Computed values

C₆H₁₈Si₂Po (C2/c) / SG4 / mean electron effective mass 0.52 m_e
Ga₂Te₅ (I4/m), under uniaxial strain of +2% in the [100] direction / HSE06 (remark: doubtful) / mean electron effective mass 0.21 m_e
wolframite-type ScTaO4 (P2/c), +1.2% uniaxial strain along [010] / TM (remark: doubtful) / mean electron effective mass 1.92 m_e
Be3N2 (P63/mmc) / rMS-RPBEl / mean electron effective mass 0.34 m_e
hexagonal LiO (P63/mmc), +0.75% uniaxial strain along [1-100] / GLLB-SC / mean electron effective mass 1.00 m_e
CrSeBr (C2/m) / LDA / mean electron effective mass 0.53 m_e
Ruddlesden-Popper Ba2ZrO4 (I4/mmm), +4.5% shear strain between [001] and [100] / GLLB-SC (remark: doubtful) / mean electron effective mass 0.64 m_e
HfSn3S7Se (R3m), -1.6% biaxial strain in the (0001) plane / SCAN / mean electron effective mass 0.41 m_e
CsCl3 (R-3m) / HSE06 / mean electron effective mass 1.51 m_e
C₆H₅NO₃ (P2₁/m) / rev-vdW-DF2 (remark: doubtful) / mean electron effective mass 2.70 m_e
Fr₂HfH₆ (P3̄m1) / r2SCAN (remark: doubtful) / mean electron effective mass 1.25 m_e
Rb₂MgCl₂Br₂ (I4/mmm) / optPBE-vdW / mean electron effective mass 0.38 m_e
ZnSnO3 (Amm2) / HSE06 / mean electron effective mass 0.29 m_e
Sr2Al3GaSe8 (Pm), on the lattice of Ba2Al3GaSe8 / r2SCAN / mean electron effective mass 0.61 m_e
Pb2Sn6Se7S (Cm) / mBJ / mean electron effective mass 0.21 m_e
YGaO₃ (Pm3̄m), at the lattice parameters of LaGaO₃ / WC / mean electron effective mass 0.51 m_e